Simulation summary

* HfSe [No. 194]: HSE03 volume per atom 19 A^3/atom
* Bi2InAu2Ag [No. 115]: PBEsol lowest zone-center optical phonon frequency (negative if imaginary) 29.07 cm^-1
* Ga5N3As2 [No. 139]: rSCAN computed band gap 0.0 eV
* NiCu [Pm-3m]: r2SCAN N(E) within ~0.2 eV of EF 1.385 states/eV per atom, average band velocity magnitude at EF 2.058 10⁵ m/s, spin polarisation near the Fermi level -70.12 %, largest single-site spin moment (m_max) 0.235 μ_B
* SnZnBeGeP4 [No. 39]: HSEsol computed band gap 1.1 eV
* CdSrF4 [No. 63]: HSE06 computed lowest direct band-gap energy E_dir 5.595 eV
* Ni2Li [No. 227]: LDA bulk modulus B 146 GPa
* Ga2Zn3CdAg2S8 [No. 1], at 8 GPa: r2SCAN a 6.259 Å, unit-cell parameter b 6.446 Å, cell length c 7.679 Å, crystal density 4.933 g/cm³, nearest-neighbor distance averaged over all atoms 2.274 Å
* Zn4Pt5Fe [No. 123]: rVV10 net spin moment 0.4 Bohr magnetons per atom
* AuPd [No. 221]: LDA N(E) within ~0.2 eV of EF 0.710 states/eV per atom, average band velocity magnitude at EF 4.478 10⁵ m/s
* CuNi4Pt3 [No. 139]: PBEsol (remark: without LO-TO splitting) ω_max(Γ) 253 cm^-1
* C4H3Cl2NS [No. 14]: r2SCAN+D3(BJ) (remark: without LO-TO splitting) ω_max(Γ) 3228 cm^-1